Computed values

compound & symmetry & functional & result \\
\hline
Cs2Ce2PaS6 & C2/m & r2SCAN+rVV10 & mean Bader atomic volume of cesium 38.5 Å3; mean Bader atomic volume of cerium 20.8 Å3; mean Bader atomic volume of protactinium 20.4 Å3; mean Bader atomic volume of sulfur 34.7 Å3 \\
double perovskite Sr2TmRuO6 & - & r²SCAN & valence-band separation Ev1 − Ev2 within the VBM spin channel 0.17 eV \\
LuCdSn & I4/mmm & r²SCAN & electron occupation of the 5s subshell per tin atom 1.4; mean energy of the filled tin 5s states measured from the Fermi level -7.64 eV; electron occupation of the 5p subshell per tin atom 3.3; mean energy of the filled tin 5p states measured from the Fermi level -2.49 eV \\
SrInMoF6 & P-31c & r2SCAN+U & EFG Vzz (Sr) 8.08 ×10²¹ V/m²; (Vxx − Vyy)/Vzz at the Sr site 0.00; magnitude of e²qQ/h at the Sr site 59.6 MHz; position of the highest-frequency peak in the strontium NQR spectrum 9.94 MHz; EFG Vzz (In) 1.28 ×10²¹ V/m²; (Vxx − Vyy)/Vzz at the In site 0.00 \\
MgRuIn4 & I4/mcm & r²SCAN & intraband plasma frequency 3.78 eV; rms electron group velocity at EF 4.56 ×10⁵ m/s; ρ0λ product 16.8 ×10⁻¹⁶ Ω m²; ωp,min 3.61 eV; maximum plasma frequency 4.11 eV; product of bulk resistivity and mean free path (ρ0λ) along the optimal axis 15.1 ×10⁻¹⁶ Ω m² \\
CsZnPO4 & Pnma & HSE06 & calculated band gap 5.98 eV \\
Ti3Sn & Pm-3n & r²SCAN & EFG Vzz (Ti) -0.67 ×10²¹ V/m²; (Vxx − Vyy)/Vzz at the Ti site 0.00; magnitude of e²qQ/h at the Ti site 3.99 MHz; position of the highest-frequency peak in the titanium NQR spectrum 0.854 MHz; EFG Vzz (Sn) 0.00 ×10²¹ V/m² \\
RbMnBr3 & P63/mmc & r2SCAN+U+rVV10 & valence-band separation Ev1 − Ev2 within the VBM spin channel 0.00 eV \\
Ta2Mn2Ir2GaAl & P-4m2 & r²SCAN & electron occupation of the 4s subshell per gallium atom 1.1; DOS-weighted average of E − E_VBM over occupied Ga 4s states -8.20 eV; electron occupation of the 4p subshell per gallium atom 2.5; DOS-weighted average of E − E_VBM over occupied Ga 4p states -4.36 eV; electron occupation of the 3p subshell per aluminum atom 2.4; DOS-weighted average of E − E_VBM over occupied Al 3p states -4.24 eV \\
RbLiPuCl5 & C2/c & HSE06 & calculated band gap 3.51 eV \\
Ru4RhPt & C2/m & r²SCAN & σ_abs/V for a small spherical nanoparticle in water at λ = 400–700 nm 5.6 μm²/μm³; σ_abs/V for a small spherical nanoparticle in water at λ = 700–1350 nm 1.6 μm²/μm³ \\
Ca3GaAlSn2 & Imm2 & r²SCAN & volume per atom 27.7 Å³ per atom \\
CaY3Zn2 & P4/mmm & r²SCAN & imaginary part of the interband dielectric function at 0.5 eV 49; imaginary part of the interband dielectric function at 0.75 eV 44; imaginary part of the interband dielectric function at 1 eV 35; imaginary part of the interband dielectric function at 1.25 eV 24; imaginary part of the interband dielectric function at 1.5 eV 23; imaginary part of the interband dielectric function at 2 eV 15 \\
Ca2AgAuP2 & P-6m2 & r²SCAN & PDOS(EF) of calcium 3d orbitals per eV per atom of Ca 0.004; PDOS(EF) of silver 4d orbitals per eV per atom of Ag 0.004; PDOS(EF) of gold 5d orbitals per eV per atom of Au 0.008; PDOS(EF) of phosphorus 3p orbitals per eV per atom of P 0.020 \\
Sr2Ga3Si2 & C2/m & r²SCAN & volume per atom 23.4 Å³ per atom \\
MnAu8Ga2 & P-1 & r²SCAN & electron occupation of the 4p subshell per gallium atom 2.5; mean energy of the filled gallium 4p states measured from the Fermi level -4.25 eV \\